Calculated properties

An ordered alloy with Pb on 1 of 16 Ru sites in Ru in P63/mmc (neutral Ru15Pb cell of symmetry P-6m2, in tension along [0001], other stresses relaxed) was studied in DFT (r2SCAN) (remark: run without spin, though a magnetic state lies lower at the highest stress), where its interatomic distance for the most elongated Ru–Ru neighbor pair under 0% tensile strain equals 2.653 Å, its interatomic distance for the most elongated Ru–Ru neighbor pair under 1% tensile strain equals 2.668 Å, its interatomic distance for the most elongated Ru–Ru neighbor pair under 2.5% tensile strain equals 2.690 Å, its interatomic distance for the most elongated Ru–Ru neighbor pair under 5% tensile strain equals 2.730 Å, its interatomic distance for the most elongated Ru–Ru neighbor pair under 7.5% tensile strain equals 2.783 Å and its interatomic distance for the most elongated Ru–Ru neighbor pair under 8.8% tensile strain equals 2.837 Å.